1. monoclinic zirconium oxide, nearest-neighbor Si_{Zr}–Ge_{Zr} pair, charge +1, spin 1/2, about C1 symmetry, nucleus: Zr with 7 O at 2.00 to 2.44 Å, 2.12 Å from the atom with the most spin: r2SCAN on HSE06 geometries C_Q(⁹¹Zr) 40.8 MHz, Voronoi atomic spin population ρ -0.014 electrons
2. InSb (space group F-43m) doped with 2.3×10²⁰ cm⁻³ Si occupying 1.56% of the In sublattice, periodically arranged neutral impurities, cell dimensions from r2SCAN+rVV10 for the undoped crystal, no spin-orbit interaction: LAK on r2SCAN geometries (remark: not checked against measurements) height of the Fermi level above the conduction band bottom for rigid-band doping of the pure crystal to the same free-electron density 0.763 eV, electronic density of states at E_F from the undoped band structure, rigidly filled with the same number of conduction electrons 1.9e+21 per eV per cm³
3. HfSSe (S-Hf-Se upward) on HfSe₂, AbC AcB stacked heterobilayer, anion positions in capital letters, lowest plane first, strained to remove the lattice mismatch: DFT-LDA (remark: not checked against measurements; rough, as the gap is nearly or fully closed) E_v vs. top-surface vacuum level -5.468 eV, conduction-band minimum (CBM) measured from the upper-surface vacuum level -5.335 eV
4. thermal MoI₄–Si₂H₆ ALD cycle for MoSi₂ on the Mo/Si-terminated (110) face of tetragonal MoSi₂, doses: 10 Pa for 2 s then 100 Pa for 10 s, with 5 s purges: a mean-field microkinetic model on RPBE//rev-vdW-DF2 (worse than guessing on published processes) (remark: this model missed its lab check; growth from the precursor alone may be false; some by-products' volatility is assumed; unlimited, CVD-like growth from an endless supply of gas; the amount may depend on the film's assumed reach) net Mo deposition per ALD cycle at 400 °C 32 atoms/nm², net Si deposition per ALD cycle at 400 °C 65 atoms/nm²
5. β-Si3N4(0001) with 6.0 NH2 and 6.0 NH per nm², band of the free N-H stretch of hydrogen-bonded NH2 bonded to Si (the higher in wavenumber of 2 such; one mode per cell) at the reacting site after the step N-HfCl(NH2)2* + NH3 → N-Hf(NH2)3* + HCl (earlier: HfCl4 binds at N-H and loses Cl as HCl, then NH3 replaces the grafted group's Cl with NH2, releasing HCl (twice)), 1.5 nm² cell: rev-vdW-DF2 (remark: the product may have lower forms) mean bond distance of the stretching bonds 1.022 Å
6. amorphous mixed oxide of indium, gallium and zinc in the atomic proportions 1:4:1, O atom (neighbours Ga at 1.80 Å (which has 4 O), Ga at 1.85 Å (4 O), Ga at 2.30 Å (4 O); 2.71 Å from the defect) at an O vacancy (charge +1; the missing O was bonded to 2 Ga and 1 Zn; nearest metals Ga at 1.7 Å, Ga at 2.5 Å, Zn at 2.6 Å, Ga at 2.9 Å and Ga at 3.5 Å): r2SCAN meta-GGA (remark: not checked against measurements; a learned potential made the glass; it may ionize in a larger cell; this form is never the stable one in HSE06) contact hyperfine parameter for O-17 -122 MHz, ¹⁷O hyperfine principal value (smallest in magnitude) -117 MHz, principal ¹⁷O hyperfine coupling constant of intermediate magnitude -117 MHz, ¹⁷O hyperfine tensor eigenvalue of greatest magnitude -133 MHz
7. (CH₃)₃CNH₂ on the COD-covered Ru(0001) surface (1.3 COD nm⁻²), 1.59 nm² cell, cod: 1,5-cyclooctadiene: rev-vdW-DF2 (remark: this method missed its lab check on clean surfaces) adsorption energy ΔE_ads (exothermic negative) -1.23 eV
8. rhombohedral LaAlO3 (R-3c), Hf on Al's site next to interstitial H, charge 0, C1 symmetry, local vibrational mode: the 2nd highest of 3 found about its light atoms: RPBE at r2SCAN's lattice vibrational frequency in the harmonic approximation 1439 cm-1
9. CuCl(110), ligand transfer Cl* + Si(CH3)3(NMe2) → NMe2* + SiCl(CH3)3, which hands NMe2 to a top Cu atom (originally bonded to 3 Cl), 1.60 nm² cell: RPBE//r2SCAN+rVV10 (remark: not checked against measurements; the whole slab distorted, so it may not be the real surface) adsorption energy before reaction (negative if bound) 0.47 eV, energy of the adsorbed products relative to the separated reactants, before desorption 1.21 eV, ΔE (separated reactants → separated products, most stable surface structure found) 0.33 eV
10. amorphous ternary oxide containing indium and gallium in a mole ratio of 1 to 1, O atom (bonded to 2 In and 1 Ga; 2.86 Å from the defect) at an O vacancy (charge 0; the missing O was bonded to 2 In and 2 Ga; nearest metals Ga at 1.3 Å, In at 1.9 Å, In at 2.2 Å, Ga at 2.6 Å and Ga at 3.6 Å): HSE06 on r2SCAN geometries (remark: such values missed their lab check; a learned potential made the glass; the sign means little, as η is near 1) C_Q(¹⁷O) 3.95 MHz
11. cubic wolfram (#229), Rh replacing W at a ⟨100⟩ dislocation of edge character, Burgers vector b = ⟨100⟩, ξ = ⟨011⟩, glide on (011), linear defect density of 1 per 8.9 Å: DFT (PBEsol) shortest interatomic distance to Rh at the core 2.56 Å, net charge of Rh at the dislocation core from Löwdin population analysis 0.21 e, distance of the lowest-energy site from the dislocation core centre 1.7 Å, excess Voronoi volume of the lowest-energy site, evaluated in the undecorated dislocation core -5.7 %
12. cubic indium(III) phosphide (#216), substitutional Si on the P site at the P-core 90° Shockley partial, Burgers vector 1/6⟨112⟩, line along ⟨110⟩, glide plane (111), core structure: glide set, with the double-period reconstruction, one defect per 16.7 Å of line: HSE06 on r2SCAN geometries (remark: the same calculation in r2SCAN missed its lab check in Si; includes the potential of a charged line, which depends on the cell) E_b to the dislocation (E_b > 0 attractive), E_F − E_VBM = 0.55 eV 1.11 eV, E_b to the dislocation (E_b > 0 attractive), E_F − E_VBM = 1.35 eV 1.11 eV